Relaxed structures from a DFT study of the N vacancy at the perfect screw dislocation in BN (F-43m)

They can include metastable forms and reference structures, such as a clean host or a free molecule. Learned potentials proposed many of the starting structures, and made any amorphous part.

The defect in the perfect supercell (B288N287, charge -3), relaxed in r2SCAN:
575
Lattice="13.2641 -12.5055 0 13.2641 12.5055 0 0 0 10.2107" pbc="T T T"
N 10.311 -8.846 -0.001
N 7.365 -6.759 0.001
N 11.78 -6.768 -0.001
N 16.198 -6.777 -0.001
B 13.254 -6.251 -0.001
B 8.836 -6.245 -0.001
N 8.836 -4.679 -0.001
N 13.25 -4.689 0.001
N 17.669 -4.697 0.001
B 10.31 -4.163 -0.001
B 14.729 -4.169 0.001
N 10.309 -2.6 -0.001
N 14.718 -2.608 0.007
N 19.107 -2.606 0.031
B 11.787 -2.082 0
B 16.205 -2.093 0.002
N 11.787 -0.52 0
N 16.207 -0.523 0.005
N 20.615 -0.473 0.031
B 13.268 -0.002 0
N 13.266 1.562 -0.001
N 17.686 1.568 0.005
N 22.106 1.58 0.001
B 14.746 2.08 0
B 19.165 2.093 0.002
N 19.155 3.668 0.007
B 16.217 4.167 -0.001
B 20.63 4.177 0
B 21.372 -4.158 1.249
B 22.833 -2.091 1.248
B 12.517 -10.422 1.273
N 12.52 -8.854 1.275
N 16.942 -8.857 1.274
B 9.573 -8.334 1.275
B 13.991 -8.335 1.274
N 9.573 -6.764 1.276
N 13.99 -6.773 1.276
N 18.417 -6.775 1.274
B 15.468 -6.25 1.275
B 6.628 -6.246 1.276
B 11.045 -6.249 1.276
B 19.898 -6.243 1.268
N 6.628 -4.679 1.275
N 11.043 -4.684 1.276
N 15.462 -4.692 1.278
N 19.894 -4.693 1.271
B 8.1 -4.161 1.275
B 12.52 -4.167 1.277
B 16.946 -4.168 1.276
N 3.685 -2.6 1.272
N 8.101 -2.597 1.274
N 12.517 -2.604 1.279
N 16.926 -2.609 1.291
N 21.366 -2.604 1.277
B 5.154 -2.077 1.273
B 9.575 -2.078 1.275
B 13.998 -2.087 1.28
B 18.413 -2.094 1.282
N 0.738 -0.52 1.272
N 5.155 -0.516 1.273
N 9.577 -0.517 1.274
N 13.998 -0.522 1.279
N 18.417 -0.518 1.289
N 22.844 -0.52 1.271
B 2.203 0.003 1.272
B 6.628 0.008 1.273
B 11.055 0.002 1.275
B 15.484 -0.006 1.279
B 19.9 0.01 1.282
B 24.307 -0.006 1.268
N 2.206 1.566 1.273
N 6.63 1.566 1.273
N 11.055 1.562 1.273
N 15.477 1.562 1.279
N 19.892 1.585 1.291
N 24.314 1.568 1.274
B 3.678 2.09 1.273
B 8.105 2.091 1.273
B 12.533 2.083 1.274
B 16.958 2.078 1.279
B 21.367 2.084 1.276
N 8.107 3.645 1.272
N 12.533 3.644 1.272
N 16.951 3.651 1.278
N 21.367 3.66 1.278
B 5.155 4.176 1.273
B 9.583 4.172 1.27
B 14.006 4.167 1.273
B 18.424 4.173 1.279
N 9.586 5.721 1.268
N 14.007 5.729 1.27
N 18.42 5.742 1.277
B 11.054 6.256 1.265
B 15.476 6.253 1.272
N 11.06 7.811 1.262
N 15.478 7.817 1.27
B 12.524 8.336 1.265
B 16.946 8.341 1.272
N 12.538 9.898 1.268
B 13.997 10.42 1.269
N 13.26 -10.94 2.549
B 14.729 -10.419 2.55
N 5.892 -2.597 2.55
N 23.59 -2.61 2.534
B 2.945 -2.081 2.547
N 2.946 -0.517 2.548
N 7.366 -0.515 2.55
N 25.056 -0.522 2.546
B 4.416 0.007 2.549
B 26.519 -0.002 2.547
N 4.418 1.567 2.549
N 8.843 1.564 2.549
B 5.892 2.092 2.549
B 10.32 2.086 2.548
N 5.893 3.649 2.549
N 10.322 3.641 2.545
B 7.37 4.177 2.547
B 11.795 4.168 2.546
N 7.371 5.729 2.546
N 11.799 5.725 2.542
B 8.848 6.257 2.539
B 13.267 6.252 2.544
N 8.851 7.808 2.534
N 13.273 7.812 2.542
N 17.685 7.823 2.549
B 10.318 8.336 2.535
B 14.738 8.337 2.545
N 14.745 9.901 2.545
B 11.787 10.415 2.539
N 10.311 -8.852 2.552
N 14.73 -8.856 2.55
B 11.781 -8.336 2.551
B 16.205 -8.332 2.55
N 7.364 -6.763 2.553
N 11.781 -6.769 2.552
N 16.204 -6.774 2.551
B 13.256 -6.251 2.552
B 8.836 -6.248 2.552
B 17.685 -6.247 2.551
N 8.835 -4.681 2.551
N 13.253 -4.689 2.553
N 17.68 -4.693 2.554
B 5.891 -4.161 2.55
B 10.309 -4.164 2.552
B 14.734 -4.169 2.555
B 19.168 -4.166 2.552
N 10.309 -2.6 2.552
N 14.727 -2.607 2.559
N 19.157 -2.61 2.564
B 7.364 -2.076 2.55
B 11.786 -2.083 2.553
B 16.214 -2.091 2.563
B 20.647 -2.095 2.553
N 11.788 -0.52 2.552
N 16.211 -0.524 2.562
N 20.636 -0.519 2.564
B 8.841 0.006 2.55
B 13.269 -0.002 2.554
B 17.698 -0.01 2.564
B 22.105 -0.011 2.552
N 13.267 1.561 2.552
N 17.688 1.564 2.561
N 22.106 1.568 2.553
B 14.746 2.08 2.554
B 19.165 2.083 2.563
B 23.573 2.08 2.551
N 14.742 3.646 2.551
N 19.158 3.658 2.558
B 16.217 4.166 2.553
B 20.631 4.171 2.555
N 16.214 5.734 2.55
B 17.685 6.258 2.551
B 12.516 -10.423 3.826
N 12.52 -8.855 3.827
N 16.943 -8.856 3.826
B 9.572 -8.336 3.829
B 13.992 -8.335 3.827
N 9.572 -6.766 3.828
N 13.991 -6.773 3.828
N 18.419 -6.775 3.826
B 6.628 -6.246 3.828
B 11.045 -6.25 3.828
B 15.47 -6.25 3.829
B 19.901 -6.244 3.826
N 6.628 -4.68 3.827
N 11.043 -4.685 3.828
N 15.465 -4.691 3.83
N 19.9 -4.695 3.825
B 8.1 -4.161 3.827
B 12.52 -4.167 3.829
B 16.953 -4.168 3.836
B 21.384 -4.169 3.821
N 3.686 -2.6 3.824
N 8.1 -2.598 3.827
N 12.517 -2.604 3.829
N 16.946 -2.611 3.839
N 21.382 -2.615 3.811
B 5.154 -2.077 3.825
B 9.575 -2.079 3.827
B 13.999 -2.087 3.833
B 22.847 -2.098 3.821
N 0.737 -0.52 3.822
N 5.156 -0.515 3.825
N 9.577 -0.517 3.827
N 13.999 -0.522 3.832
N 18.43 -0.527 3.846
N 22.848 -0.524 3.825
B 2.203 0.003 3.824
B 6.628 0.008 3.826
B 11.055 0.002 3.827
B 15.486 -0.007 3.838
B 24.309 -0.008 3.826
N 2.206 1.566 3.825
N 6.63 1.567 3.825
N 11.055 1.561 3.826
N 15.478 1.562 3.833
N 19.899 1.566 3.839
N 24.314 1.566 3.826
B 3.678 2.09 3.826
B 8.105 2.091 3.825
B 12.533 2.083 3.827
B 16.959 2.076 3.837
B 21.369 2.078 3.836
N 8.107 3.646 3.823
N 12.533 3.644 3.824
N 16.951 3.65 3.831
N 21.367 3.656 3.83
B 5.156 4.177 3.826
B 9.584 4.17 3.819
B 14.007 4.167 3.826
B 18.425 4.172 3.832
N 9.589 5.718 3.812
N 14.007 5.729 3.823
N 18.42 5.742 3.828
B 11.058 6.252 3.816
B 15.477 6.253 3.825
N 11.068 7.806 3.81
N 15.479 7.817 3.823
B 12.529 8.334 3.815
B 16.946 8.342 3.825
N 12.542 9.897 3.812
B 14 10.42 3.818
B 18.444 -2.096 3.857
B 19.913 -0.018 3.857
N 13.26 -10.94 5.101
B 14.728 -10.419 5.102
N 10.311 -8.85 5.104
N 14.73 -8.857 5.103
B 11.78 -8.336 5.104
B 16.205 -8.332 5.103
N 7.364 -6.761 5.103
N 11.78 -6.769 5.103
N 16.202 -6.775 5.104
B 13.254 -6.251 5.104
B 8.836 -6.246 5.104
B 17.684 -6.245 5.107
N 8.836 -4.68 5.103
N 13.251 -4.689 5.104
N 17.679 -4.694 5.107
B 5.891 -4.161 5.103
B 10.309 -4.163 5.104
B 14.732 -4.169 5.107
B 19.174 -4.162 5.122
N 5.892 -2.597 5.102
N 10.309 -2.6 5.104
N 14.724 -2.608 5.106
N 19.171 -2.618 5.127
N 23.616 -2.614 5.072
B 2.945 -2.081 5.099
B 7.364 -2.076 5.103
B 11.786 -2.082 5.105
B 16.217 -2.094 5.12
N 2.946 -0.517 5.1
N 7.366 -0.515 5.102
N 11.787 -0.52 5.105
N 16.214 -0.525 5.114
N 20.647 -0.529 5.127
N 25.057 -0.522 5.097
B 4.416 0.007 5.101
B 8.841 0.006 5.103
B 13.269 -0.002 5.107
B 17.71 -0.018 5.132
B 22.104 -0.018 5.122
B 26.518 -0.002 5.1
N 4.417 1.567 5.102
N 8.842 1.564 5.101
N 13.266 1.562 5.105
N 17.69 1.562 5.114
N 22.107 1.57 5.107
B 5.891 2.093 5.102
B 10.32 2.086 5.1
B 14.746 2.08 5.108
B 19.17 2.082 5.12
B 23.57 2.08 5.107
N 5.892 3.648 5.101
N 10.322 3.64 5.096
N 14.742 3.647 5.104
N 19.157 3.662 5.105
B 7.369 4.178 5.101
B 11.795 4.168 5.099
B 16.217 4.167 5.106
B 20.63 4.173 5.107
N 7.371 5.727 5.097
N 11.799 5.726 5.094
N 16.214 5.735 5.103
B 8.851 6.254 5.088
B 13.267 6.252 5.097
B 17.685 6.258 5.104
N 8.863 7.784 5.072
N 13.273 7.812 5.094
N 17.684 7.823 5.102
B 10.318 8.335 5.086
B 14.737 8.338 5.098
N 14.746 9.901 5.095
B 11.79 10.413 5.088
B 20.676 -2.116 5.174
N 21.455 -2.667 6.308
B 12.514 -10.422 6.379
N 12.519 -8.853 6.379
N 16.941 -8.858 6.378
B 9.573 -8.33 6.381
B 13.989 -8.336 6.379
N 9.573 -6.761 6.38
N 13.987 -6.774 6.379
N 18.414 -6.778 6.378
B 15.464 -6.252 6.381
B 6.628 -6.245 6.38
B 11.045 -6.247 6.38
B 19.898 -6.233 6.381
N 6.628 -4.679 6.379
N 11.043 -4.683 6.38
N 15.454 -4.696 6.38
N 19.896 -4.694 6.379
B 8.1 -4.16 6.38
B 12.519 -4.166 6.381
B 16.944 -4.169 6.391
B 21.386 -4.134 6.378
N 3.684 -2.6 6.377
N 8.1 -2.597 6.379
N 12.516 -2.604 6.381
N 16.921 -2.615 6.382
B 5.153 -2.077 6.378
B 9.575 -2.078 6.38
B 13.999 -2.087 6.384
B 22.815 -2.112 6.378
N 0.738 -0.519 6.374
N 5.155 -0.516 6.378
N 9.576 -0.517 6.38
N 13.998 -0.522 6.383
N 18.433 -0.53 6.406
N 22.846 -0.521 6.379
B 2.203 0.003 6.377
B 6.628 0.008 6.378
B 11.054 0.003 6.38
B 15.486 -0.008 6.389
B 24.298 -0.009 6.38
N 2.206 1.565 6.378
N 6.629 1.566 6.378
N 11.055 1.562 6.379
N 15.477 1.562 6.385
N 19.895 1.592 6.382
N 24.315 1.57 6.378
B 3.677 2.09 6.378
B 8.105 2.092 6.377
B 12.532 2.084 6.38
B 16.961 2.077 6.388
B 21.367 2.087 6.391
N 8.106 3.644 6.375
N 12.532 3.645 6.377
N 16.951 3.652 6.383
N 21.368 3.668 6.38
B 5.154 4.178 6.379
B 9.584 4.169 6.371
B 14.005 4.168 6.379
B 18.425 4.173 6.383
N 9.591 5.711 6.363
N 14.006 5.73 6.376
N 18.42 5.743 6.38
B 11.055 6.255 6.369
B 15.476 6.254 6.378
N 11.065 7.808 6.364
N 15.477 7.818 6.376
B 12.525 8.337 6.369
B 16.945 8.342 6.378
N 12.549 9.898 6.362
B 14 10.42 6.37
B 18.471 -2.114 6.452
B 19.939 -0.037 6.452
N 23.634 -2.606 7.621
N 25.061 -0.515 7.649
N 7.366 5.721 7.649
N 11.796 5.728 7.649
B 8.849 6.252 7.634
N 8.861 7.764 7.621
N 13.269 7.814 7.649
B 10.305 8.345 7.643
B 11.792 10.416 7.634
N 13.26 -10.938 7.654
B 14.726 -10.42 7.654
N 14.727 -8.859 7.655
N 10.316 -8.837 7.656
B 11.781 -8.33 7.656
B 16.199 -8.336 7.655
N 7.365 -6.758 7.657
N 11.781 -6.765 7.656
N 16.192 -6.785 7.656
B 17.67 -6.251 7.657
B 8.836 -6.244 7.657
B 13.254 -6.25 7.657
N 8.836 -4.679 7.656
N 13.249 -4.689 7.657
N 17.648 -4.721 7.658
B 5.891 -4.161 7.655
B 10.31 -4.162 7.657
B 14.729 -4.17 7.659
B 19.156 -4.133 7.669
N 19.052 -2.666 7.694
N 5.892 -2.597 7.655
N 10.309 -2.599 7.657
N 14.719 -2.609 7.66
B 2.942 -2.081 7.653
B 7.364 -2.076 7.655
B 11.786 -2.082 7.657
B 16.212 -2.096 7.664
N 2.945 -0.518 7.654
N 7.365 -0.515 7.655
N 11.787 -0.52 7.657
N 16.208 -0.525 7.664
N 20.653 -0.402 7.694
B 4.415 0.006 7.654
B 8.841 0.007 7.655
B 13.268 -0.002 7.659
B 17.709 -0.017 7.67
B 22.07 -0.011 7.669
B 26.516 0 7.651
N 4.416 1.565 7.654
N 8.842 1.565 7.654
N 13.266 1.562 7.657
N 17.688 1.568 7.663
N 22.121 1.607 7.658
B 5.89 2.092 7.654
B 10.319 2.088 7.654
B 14.746 2.08 7.659
B 19.17 2.087 7.664
B 23.571 2.096 7.657
N 5.889 3.645 7.654
N 10.321 3.643 7.652
N 14.742 3.647 7.656
N 19.157 3.667 7.659
B 7.367 4.178 7.651
B 11.793 4.171 7.652
B 16.217 4.167 7.657
B 20.631 4.177 7.658
N 16.214 5.735 7.655
B 13.264 6.254 7.651
B 17.685 6.258 7.656
N 17.684 7.824 7.655
B 14.734 8.338 7.651
N 14.742 9.901 7.651
B 12.518 -10.415 8.931
N 16.937 -8.863 8.932
N 12.522 -8.849 8.933
B 9.573 -8.328 8.933
B 13.99 -8.334 8.932
N 9.573 -6.76 8.934
N 13.987 -6.773 8.934
N 18.403 -6.792 8.932
B 15.463 -6.252 8.933
B 19.878 -6.252 8.927
B 6.629 -6.244 8.933
B 11.045 -6.247 8.933
N 6.628 -4.678 8.932
N 11.043 -4.683 8.934
N 15.452 -4.696 8.937
N 19.861 -4.741 8.929
B 8.1 -4.16 8.933
B 12.519 -4.166 8.934
B 16.939 -4.169 8.931
B 21.339 -4.206 8.872
N 3.684 -2.6 8.93
N 8.101 -2.597 8.932
N 12.516 -2.604 8.935
B 21.365 -2.603 8.919
B 5.153 -2.077 8.931
B 9.575 -2.078 8.933
B 13.997 -2.087 8.936
B 18.442 -2.112 8.913
B 22.867 -2.044 8.872
N 0.736 -0.52 8.929
N 5.155 -0.516 8.931
N 9.576 -0.517 8.932
N 13.997 -0.523 8.936
N 18.422 -0.521 8.94
N 22.878 -0.473 8.929
B 2.201 0.002 8.93
B 6.628 0.008 8.931
B 11.054 0.003 8.933
B 15.484 -0.008 8.936
B 19.927 -0.011 8.913
B 24.309 0.015 8.926
N 2.204 1.564 8.931
N 6.629 1.566 8.931
N 11.055 1.563 8.932
N 15.477 1.563 8.936
N 24.325 1.586 8.932
B 3.675 2.088 8.931
B 8.105 2.092 8.93
B 12.532 2.084 8.932
B 16.96 2.079 8.936
B 21.365 2.092 8.93
N 8.106 3.646 8.929
N 12.532 3.645 8.93
N 16.951 3.652 8.935
N 21.368 3.671 8.936
B 5.148 4.171 8.931
B 9.581 4.175 8.928
B 14.005 4.168 8.931
B 18.425 4.174 8.935
N 9.586 5.721 8.925
N 14.005 5.731 8.929
N 18.42 5.744 8.934
B 11.05 6.258 8.924
B 15.475 6.254 8.93
N 11.058 7.812 8.922
N 15.477 7.818 8.929
B 12.52 8.339 8.924
B 16.945 8.342 8.93
N 12.537 9.899 8.924
B 13.994 10.421 8.927
N 16.904 -2.614 8.951
N 19.888 1.607 8.951
N 13.261 -10.938 10.208
B 14.728 -10.419 10.208
N 14.729 -8.857 10.209
B 11.781 -8.333 10.209
B 16.203 -8.334 10.208
B 17.679 -6.248 10.206
B 5.891 -4.161 10.208
B 19.161 -4.16 10.197
N 5.892 -2.597 10.208
N 23.598 -2.603 10.2
B 2.943 -2.081 10.206
B 7.364 -2.076 10.208
B 20.576 -2.045 10.199
N 2.945 -0.518 10.207
N 7.366 -0.515 10.208
N 25.06 -0.516 10.206
B 4.415 0.006 10.207
B 8.841 0.007 10.208
B 17.702 -0.012 10.206
B 22.097 -0.006 10.197
B 26.518 -0.001 10.206
N 4.416 1.565 10.208
N 8.842 1.565 10.207
B 5.891 2.092 10.207
B 10.319 2.088 10.207
B 23.572 2.087 10.206
N 5.89 3.646 10.208
N 10.321 3.644 10.205
N 14.742 3.647 10.209
B 7.368 4.177 10.206
B 11.794 4.17 10.205
N 7.366 5.723 10.206
N 11.796 5.728 10.202
N 16.214 5.735 10.208
B 8.843 6.261 10.2
B 13.265 6.253 10.203
B 17.685 6.258 10.209
N 8.846 7.797 10.2
N 13.269 7.814 10.202
N 17.684 7.823 10.208
B 10.301 8.348 10.188
B 14.735 8.338 10.204
N 14.742 9.901 10.204
B 11.781 10.418 10.2
